Computed values

According to r2SCAN meta-GGA, Sc2AsTe (space group P63/mmc) has a density of states at the Fermi level of 0.54 per eV per atom.

According to r²SCAN+rVV10, RbAgPo (space group P63/mmc, hexagonal) has a closest Ag–Po contact distance of 2.85 Å and a closest Rb–Ag contact distance of 3.81 Å.

At the r2SCAN meta-GGA level, SrCo4In6 (space group Fmm2, orthorhombic) shows a formation energy of -0.09 eV/atom.

According to r2SCAN meta-GGA, Pd3Pt (space group I4/mmm, tetragonal) has a density of states at the Fermi level of 1.17 per eV per atom.